## Cu at the Σ13 (431) symmetric tilt grain boundary about [-111] in bcc Mo, Mo-site substitution, d = 2.9 Å from the GB plane, GB area per solute 1.01 nm²
r2SCAN meta-GGA results
remark: this method missed its lab check
dopant or impurity segregation energy, bulk Mo substitutional site as zero (negative if trapped): -0.13 eV

## Cl at the coincidence-site interface formed by joining Mo(110) to Ru(0001), one solute per 1.05 nm² of interface, lattice-matched at 15:16 surface cells with a 24.7° twist, mismatch strain of 3% and 0.9% taken up by Ru
DFT (PBEsol) results
remark: not checked against measurements; an idealized interface, with no sites tried inside the Ru
solute binding energy at the most stable site relative to a substitutional site in bulk Mo, negative if bound: -1.18 eV

## interfacial Co in the Mo(110)/Ta-TaN(0001) coincidence interface (Ta-terminated TaN, WC structure type), substitutional at the Mo site under greatest compression, 1.05 nm² per solute, 15:14 supercell matching, rotation 0.4°, in-plane strain in TaN of 1.4% and -0.7%
r2SCAN meta-GGA results
remark: not checked against measurements; an idealized interface, with no sites tried inside the TaN
dopant or impurity segregation energy, bulk Mo substitutional site as zero (negative if trapped): 0.17 eV

## Nb at the coincidence interface of Mo(110) with N-terminated wurtzite AlN(000-1), substituting on the most compressed Mo site, one solute atom per 0.84 nm², matched at 6:5 surface cells, rotated by 19.5°, AlN strained by 1.4% and -0.6%
r2SCAN meta-GGA results
remark: not checked against measurements; an idealized interface, with no sites tried inside the AlN
dopant or impurity segregation energy, bulk Mo substitutional site as zero (negative if trapped): -0.24 eV

## titanium at the coincidence-lattice interface of molybdenum (110) with the oxygen-terminated (0001) face of α-quartz SiO2, Mo-site substitutional solute 0.9 Å off the interface plane, 1 solute per 1.19 nm², 17:6 surface-cell ratio, 4.7° in-plane rotation, SiO2 under -0.9% and -4.3% strain
r2SCAN meta-GGA results
remark: not checked against measurements; an idealized interface, with no sites tried inside the SiO2; the partner has distorted
dopant or impurity segregation energy, bulk Mo substitutional site as zero (negative if trapped): -0.88 eV

## P at the Mo/α-Al2O3 coincidence phase boundary, (110) plane of Mo against the Al-terminated (0001) plane of α-Al2O3, solute coverage 1 atom per 0.77 nm², 11:4 coincidence cell, 7.1° rotation, Al2O3 strained 2.4% and -3.9%
DFT (PBEsol) results
remark: not checked against measurements; an idealized interface, with no sites tried inside the Al2O3; the cell's two interfaces act on each other across the thin layer
solute binding energy at the most stable site relative to a substitutional site in bulk Mo, negative if bound: -1.36 eV

## manganese at the coincidence-lattice interface of molybdenum (110) with the (0001) face of β-phase Si3N4, Mo-site substitutional solute 1.2 Å off the interface plane, 1 solute per 1.05 nm², 15:2 surface-cell ratio, 19.5° in-plane rotation, Si3N4 under 3.6% and 1.5% strain
r2SCAN meta-GGA results
remark: not checked against measurements; an idealized interface, with no sites tried inside the Si3N4
dopant or impurity segregation energy, bulk Mo substitutional site as zero (negative if trapped): -0.67 eV

## W at the coincidence interface of Mo(001) with TiN(001), one solute atom per 0.79 nm², matched at 8:9 surface cells, rotated by 45°, TiN strained by -0.7% and -0.7%
r2SCAN meta-GGA results
remark: not checked against measurements; an idealized interface, with no sites tried inside the TiN
solute binding energy at the most stable site relative to a substitutional site in bulk Mo, negative if bound: 0.15 eV